| Compound | Space group | System | lab value | Theory | Remark | Result |
|---|---|---|---|---|---|---|
| MgCd3S4 | P3m1 | - | - | MACE-MPA-0 (machine-learned potential) | - | VRH shear modulus G 14.63 GPa; modulus of elasticity (Hill average) 40.05 GPa; elastic constant C11 72.07 GPa; elastic constant C12 46.25 GPa; elastic constant C13 34.96 GPa; elastic constant C33 82.00 GPa |
| Si5C3 | P-43m | - | - | PET-OMat-S (machine-learned potential) | - | VRH shear modulus G 123.6 GPa; modulus of elasticity (Hill average) 294.3 GPa; elastic constant C11 283.0 GPa; elastic constant C12 96.52 GPa; elastic constant C44 149.2 GPa |
| α-AlF3 | R-3c, no. 167 | in the unit cell of GaF3 | - | optB88-vdW | - | VRH shear modulus G 52.65 GPa; modulus of elasticity (Hill average) 89.06 GPa; elastic constant C11 81.13 GPa; elastic constant C12 -50.21 GPa; elastic constant C13 13.09 GPa |
| MgZn2Se3 | Pmm2 | - | - | SevenNet-0 (machine-learned potential) | - | VRH shear modulus G 20.29 GPa; modulus of elasticity (Hill average) 53.96 GPa |
| cubic SrSnO3 | - | - | - | PBEsol | - | VRH shear modulus G 96.92 GPa; modulus of elasticity (Hill average) 239.6 GPa; elastic constant C11 308.8 GPa; elastic constant C12 72.71 GPa; elastic constant C44 84.94 GPa |
| PbSi2N4 | P21/m, no. 11 | - | - | PET-OMAD-S (machine-learned potential) | - | VRH shear modulus G 47.83 GPa; modulus of elasticity (Hill average) 131.2 GPa; polycrystalline Poisson's ratio ν (Hill average) 0.371; longitudinal sound velocity v_l (polycrystalline) 6.319 km/s; shear sound speed (polycrystalline) 2.861 km/s; elastic Debye temperature θ_D 408.8 K |
| Hg3SeTe2 | P3m1, no. 156 | in the unit cell of Cd3SeTe2 | - | PBE | doubtful: the k-mesh, or the interpolation on it, may be too coarse | VRH shear modulus G 12.07 GPa; modulus of elasticity (Hill average) 32.91 GPa; elastic constant C11 60.00 GPa; elastic constant C12 32.93 GPa; polycrystalline Poisson's ratio ν (Hill average) 0.364; longitudinal sound velocity v_l (polycrystalline) 2.720 km/s |
| InGaAlSb3 | P3m1, no. 156 | - | - | PBEsol | doubtful | VRH shear modulus G 23.89 GPa; modulus of elasticity (Hill average) 61.58 GPa; elastic constant C11 82.08 GPa; elastic constant C12 36.27 GPa; elastic constant C13 26.40 GPa; elastic constant C33 95.42 GPa |
| ZrSiC2 | P63mc, no. 186 | - | - | PET-OMat-S+D3(BJ) (machine-learned potential) | - | VRH shear modulus G 48.00 GPa; modulus of elasticity (Hill average) 130.9 GPa; elastic constant C11 255.9 GPa; elastic constant C12 104.2 GPa; elastic constant C13 95.91 GPa; elastic constant C33 339.9 GPa |
| ordered Mg0.5Zn0.5O | R-3m, no. 166 | - | - | rigid-ion Morse (force field) | - | VRH shear modulus G 106.7 GPa; modulus of elasticity (Hill average) 267.1 GPa; E − E(Cm) -95.27 meV/atom |
| NbTiSi4 | Amm2, no. 38 | - | - | PET-OMat-S (machine-learned potential) | - | VRH shear modulus G 88.86 GPa; modulus of elasticity (Hill average) 221.1 GPa |
| TiTaO4 | I-4m2, no. 119 | - | - | MACE-MPA-0 (machine-learned potential) | - | VRH shear modulus G 20.39 GPa; modulus of elasticity (Hill average) 57.99 GPa; elastic constant C11 208.9 GPa; elastic constant C12 204.5 GPa; elastic constant C13 87.14 GPa; elastic constant C33 108.8 GPa |
| YLaAl2O6 | P-3m1 | - | - | SevenNet-l3i5 (machine-learned potential) | - | VRH shear modulus G 53.74 GPa; modulus of elasticity (Hill average) 144.5 GPa; elastic constant C11 180.8 GPa; elastic constant C12 124.6 GPa; elastic constant C13 140.4 GPa; elastic constant C33 258.4 GPa |
| ScSiGeNbO8 | I-4m2, no. 119 | - | - | SevenNet-l3i5 (machine-learned potential) | - | VRH shear modulus G 85.12 GPa; modulus of elasticity (Hill average) 224.9 GPa; elastic constant C11 348.5 GPa; elastic constant C12 98.34 GPa; elastic constant C13 145.7 GPa; elastic constant C33 429.4 GPa |
| Cu6S4SeTe | P3m1, no. 156 | - | - | MACE-MPA-0 (machine-learned potential) | - | VRH shear modulus G 16.45 GPa; modulus of elasticity (Hill average) 45.58 GPa; elastic constant C11 87.85 GPa; elastic constant C12 58.78 GPa; elastic constant C13 50.10 GPa; elastic constant C33 104.4 GPa |
| zinc-blende AlP | F-43m, no. 216 | - | - | PBE | - | VRH shear modulus G 47.19 GPa; modulus of elasticity (Hill average) 118.9 GPa; elastic constant C11 125.3 GPa; elastic constant C12 60.93 GPa; elastic constant C44 60.99 GPa |
| ordered TiSi0.625Ge0.375 | Pm, no. 6 | - | - | MACE-MPA-0 (machine-learned potential) | - | VRH shear modulus G 62.93 GPa; modulus of elasticity (Hill average) 163.8 GPa; polycrystalline Poisson's ratio ν (Hill average) 0.301; longitudinal sound velocity v_l (polycrystalline) 6.644 km/s; shear sound speed (polycrystalline) 3.542 km/s; elastic Debye temperature θ_D 474.2 K |
| KLuAg8Sb4 | C2/m, no. 12 | - | - | PET-OMAD-S (machine-learned potential) | - | VRH shear modulus G 17.23 GPa; modulus of elasticity (Hill average) 47.16 GPa |
| h-BN | P63/mmc | - | Young's modulus 33.73 GPa (α, ceramic, 298 K, hot-pressed, perpendicular to pressing direction); BN (cubic, F-43m): shear modulus 405 GPa (polycrystal, 298 K) | LDA | - | VRH shear modulus G 98.90 GPa; modulus of elasticity (Hill average) 243.4 GPa |
| Zr3CN | R3c | - | - | PET-OMat-S (machine-learned potential) | - | VRH shear modulus G 96.30 GPa; modulus of elasticity (Hill average) 244.4 GPa; elastic constant C11 302.6 GPa; elastic constant C12 114.3 GPa; elastic constant C13 108.5 GPa; elastic constant C33 319.4 GPa |
| VSiC2 | P3m1, no. 156 | - | - | PET-OMat-S (machine-learned potential) | - | VRH shear modulus G 81.68 GPa; modulus of elasticity (Hill average) 215.5 GPa; elastic constant C11 344.4 GPa; elastic constant C12 113.8 GPa; elastic constant C13 127.7 GPa; elastic constant C33 363.4 GPa |
| RuCuGa | I4mm | - | - | PET-OMAD-S (machine-learned potential) | - | VRH shear modulus G 46.50 GPa; modulus of elasticity (Hill average) 128.6 GPa; elastic constant C11 196.0 GPa; elastic constant C12 175.3 GPa; elastic constant C13 168.4 GPa; elastic constant C33 231.6 GPa |
| CsNaBeF4 | P63, no. 173 | - | - | SevenNet-0 (machine-learned potential) | - | VRH shear modulus G 9.58 GPa; modulus of elasticity (Hill average) 25.20 GPa; elastic constant C11 32.21 GPa; elastic constant C12 19.18 GPa; elastic constant C13 15.14 GPa; elastic constant C33 41.83 GPa |
| Ga2Al2Sb3As | C2 | - | - | PET-OMat-S (machine-learned potential) | - | VRH shear modulus G 30.71 GPa; modulus of elasticity (Hill average) 76.38 GPa; max. Γ phonon freq. (computed cell) 325.4 cm^-1; energy relative to the Fmm2 ordering -0.253 meV/atom |